DFT results

Compound & Symmetry & Case & Method & Result \\
\hline
Sc2ZrPd3 & P4/mmm, No. 123 & - & DFT-r2SCAN & volume 18.1 Å³/atom \\
BaLa2ZnO5 & I4/mcm & - & DFT-r2SCAN & gap slope with pressure -10.8 meV/GPa; theoretical gap slope with log volume 1.27 eV; theoretical least direct gap slope with log volume 0.26 eV; hydrostatic bulk modulus 118 GPa \\
Pb8Cd(BO3)6 & R-3, No. 148 & - & DFT-r2SCAN & bulk modulus 41 GPa \\
BaZnP & C2/m, No. 12 & - & r2SCAN+rVV10 & mean Bader charge (Ba) 1.30 e; mean Bader charge (Zn) 0.11 e; mean Bader charge (P) -1.41 e \\
RhRuTe4 & P2_1/c, No. 14 & 99Ru Mössbauer resonance & DFT-r2SCAN & isomer shift against Ru metal (Ru) -0.60 mm/s; quadrupole coupling (Ru) -0.39 mm/s; field gradient Vzz (Ru) -5.06 ×10²¹ V/m²; field gradient's asymmetry (Ru) 0.23 \\
La3Ni6Zn2 & Im-3m & - & DFT-r2SCAN & electrons per atom (filled shells, Zn 3d) 9.9; band centre from the Fermi level (filled shells, Zn 3d) -7.47 eV \\
Ag6RuCl12 & R-3, No. 148 & - & r2SCAN+rVV10 & theoretical band gap 0.00 eV \\
ThCr2Si2-type SrRh2As2 & - & - & DFT-r2SCAN & bulk modulus 85 GPa \\